crystal  system  theory  unpaired-electron count n_unp at a net charge of +1  unpaired-electron count n_unp at a net charge of 0
wolframite-type InVO4  H_i  r2SCAN with HSE06 band edges  0.00  1